r2SCAN predicts that MoAlSi in C2 has a bulk modulus of 189 GPa.